DFT results

The (100) surface of Au2Al (Pnma) (10.2 Å film) was studied in DFT (r2SCAN) (remark: doubtful: it includes the strain energy of another functional's geometry), where its surface energy σ equals 1.2 J/m2.
The (100) surface of SrPdZnGe2 (I-4m2) (8.5 Å film) was studied in r2SCAN+SOC, where its surface energy σ equals 1.0 J/m2.
Within optPBE-vdW, a (100) slab of sodium chromate(VI) (Na₂CrO₄) (I-42m) (8.3 Å film) (remark: doubtful: it includes the strain energy of another functional's geometry) is found to have a surface energy σ of 0.4 J/m2.
Within HSEsol, the Nb₂TaW₈(100) surface (C2/m) (7.8 Å film) (remark: doubtful: it includes the strain energy of another functional's geometry) is found to have a surface energy σ of 3.9 J/m2.
the As₂F₂OSr₂Ti₂(100) surface (I4/mmm) (4.0 Å film) was studied in DFT (r2SCAN), where its surface energy σ equals 1.0 J/m2.
the InPd₂Sb(001) surface (P2₁/c) (12.3 Å film) was studied in hybrid DFT (HSE06) (remark: doubtful: it includes the strain energy of another functional's geometry), where its surface energy σ equals 1.2 J/m2.
Within MACE-MPA-0 (machine-learned potential), the CaCuIn₂(010) surface (Cmcm) (16.0 Å film) is found to have a surface energy σ of 0.6 J/m2.
The (110) surface of Fe4Co3PtNi2 (P4mm) (4.0 Å film) was studied in DFT (r2SCAN), where its surface energy σ equals 2.2 J/m2.